Calculated properties

1. hydrogenated a-SiCN containing 21 atom % H (Si46N32C26H28 supercell), reaction Si-H + H2 → Si-H + H2 of one molecule with one Si-H bond, at one 1.46 Å bond picked for a low product, with the attacked Si bonded to 1 H, 2 N and 1 C, and the leaving H to 1 Si: rev-vdW-DF2 on r²SCAN+rVV10 geometries (remark: the same calculation in r2SCAN+rVV10 missed its lab check on reaction energies; the glass is a bond-switching model; this glass's gap and easiest reactions may be those of defects; an exchange, so it measures only a rearrangement of the glass) reaction energy E_rxn (w.r.t. the isolated molecule and bare glass, by-product outgassed, negative if downhill) 0.00 eV
2. 3-layer stack of α-In2Se3-type In2S3 (fourfold side down) in AbBcA BaAcB AbBcA stacking, sites lettered from the bottom, anions in capitals: rev-vdW-DF2 with spin-orbit coupling (remark: not checked against measurements; rough, as the gap is nearly or fully closed) fraction of the CBM state localized on layer 2 from the bottom 0.00 %, fraction of the CBM state localized on layer 3 from the bottom 99 %
3. cassiterite (stannic oxide), indium on the tin site (InSn), net spin 2 μB at charge +1 and 1 μB at charge 0: DD-r²SCAN (remark: such values missed their lab check) Eem for electron capture at q = +1 (vertical, if radiative) 1.67 eV, vertical photoionization energy for hole emission from charge state +1 2.32 eV
4. interstitial H near the interface of pseudomorphic Si on Si0.75Ge0.25(001), 4.1 Å into the Si0.75Ge0.25 from interface 1, bonded to 2 Si at charge +1, bonded to 1 Si at charge -1: HSE (remark: one site in one model; this method missed its lab check; includes rebonding) mass-weighted structural difference between the equilibrium geometries in charge states +1 and -1 6.1 amu^½ Å
5. H transfer from adsorbed C2H2 to the Si/Ti-terminated C54-TiSi2(131) surface (unit cell with a < b < c) to give CHC* and H*: harmonic transition-state theory on RPBE//rev-vdW-DF2 log10 of the forward rate constant in s⁻¹ at 200 °C -0.7, log10 of the forward rate constant in s⁻¹ at 300 °C 1.8, log10 of the forward rate constant in s⁻¹ at 400 °C 3.6, common logarithm of the rate constant of the back reaction in s⁻¹ per site, at 300 °C and unit coverages 6.8, log₁₀ of the surface reaction probability per collision from the gas phase at 300 °C 0.0
6. gaseous CrS, name: chromium monosulfide: binary-encounter-Bethe (BEB) theory on G0W0 levels//ωB97X-D3(BJ) (remark: not checked against measurements; spin-contaminated) total electron-impact ionization cross section at 50 eV 9.17 Å², total electron-impact ionization cross section at 70 eV 9.31 Å², total electron-impact ionization cross section at 100 eV 8.89 Å², total electron-impact ionization cross section at 200 eV 7.05 Å², total electron-impact ionization cross section at 500 eV 4.21 Å², total electron-impact ionization cross section at 1000 eV 2.58 Å²
7. a-In–Ga–Zn–O with cation ratio In:Ga:Zn = 1:3:6, Zn atom (bonded to 4 O; 2.21 Å from the defect) at an O vacancy (charge +2; the missing O was bonded to 1 In and 3 Zn; nearest metals Zn at 2.2 Å, Zn at 2.2 Å, Zn at 2.3 Å, In at 2.4 Å and Zn at 3.0 Å): LAK on r²SCAN geometries (remark: such values missed their lab check; a learned potential made the glass; includes a lasting rearrangement of the glass) zinc-67 quadrupolar coupling C_Q 26.9 MHz
8. 2H-MoSe2 (P63/mmc) with V on 4.17% of the Mo sites (6.7×10²⁰ cm⁻³), bulk layered crystal, periodic array of neutral dopants, at the undoped r2SCAN+rVV10 lattice, no spin-orbit coupling: HSE06 on r²SCAN+rVV10 geometries (remark: not checked against measurements) free-hole-to-acceptor ratio p/NA 1, computed band gap Eg of the undoped host 1.388 eV
9. InGaZnO4 (P2/m), Sn on Ga's site next to a vacancy of Ga, with its cations ordered, net spin 1 μB at charge +1 and 2 μB at charge 0, in a metastable form at charge +1: DD-r²SCAN (remark: may be a broken-symmetry spin state; one charge is never the lowest (negative U); the spin is unsure; such values missed their lab check) full width at half maximum of the emission band at 0 K for electron capture at charge +1 0.49 eV
10. orthorhombic titanium monosilicide (Pnma), dissolved V, rich limits set by the pure elements or spontaneous vacancies, ignoring other compounds: PBEsol on r²SCAN geometries (remark: the same calculation in r2SCAN missed its lab check) Q (V_Ti mechanism, equilibrium, Ti-rich, from the most stable site) 6.78 eV, activation energy for Ti-vacancy-mediated diffusion at equilibrium under Si-rich conditions, referenced to the most stable site 5.07 eV
11. amorphous indium zinc oxide with an atomic In:Zn ratio of 5:1, O atom (bonded to 3 In and 1 Zn; to 2 In and 1 Zn without the defect; 3.17 Å from the defect) at interstitial H (charge -1; as a hydroxyl; nearest metals Zn at 2.4 Å, Zn at 2.4 Å, Zn at 2.5 Å, In at 2.5 Å and In at 3.1 Å): r²SCAN (remark: such values missed their lab check; a learned potential made the glass; metals trap two of the electrons, and in HSE06 such forms are almost never as stable as charge +1; includes a lasting rearrangement of the glass) C_Q (e²qQ/h) of ¹⁷O -1.80 MHz, quadrupolar asymmetry 0.83
12. reaction 3 HfBr4(g) + 9/2 N2H4(g) → Hf3N4(s) + 3/2 N2(g) + 12 HBr(g) + 2 NH3(g): RPBE//rev-vdW-DF2 (remark: this method missed its lab check, putting depositions too far uphill) reaction energy from total electronic energies 3.98 eV, ΔrG at 200 °C, pi = 1 bar for every gas -2.27 eV, ΔrG at 300 °C, pi = 1 bar for every gas -3.23 eV, ΔrG at 400 °C, pi = 1 bar for every gas -4.19 eV